1. Fe1 Mn1 Ni5 Pt1 (P4/mmm): DFT (PBEsol) calculated band gap 0.00 eV
2. Au7 Ge1 (Fm-3m): DFT (r2SCAN) energy of formation 0.08 eV per atom
3. Pb3SSe2 (P-3m1), +0.75% biaxial strain in the (0001) plane: DFT-LDA volume 26.4 Å³ per atom
4. Br1 Cd2 Cl3 O4 Pb4 (P1), biaxial ε$_∥$ = -0.75%, (010) plane: r2SCAN+rVV10 mean electron mass 0.47 electron masses
5. CdMnSi (P4/nmm): DFT (r2SCAN) lattice constant a 3.889 Å, lattice constant c 6.375 Å, density 6.733 g/cm³, mean distance to the nearest neighbour 2.531 Å
6. CsAuS (Cmcm): N12 volume 34.4 Å³ per atom
7. Ca2ZnSO6 (R-3): DD-RSH-CAM calculated smallest direct gap 5.428 eV
8. Fe2 Sn2 Y1 (I4/mmm): v2-sregTM calculated band gap 0.00 eV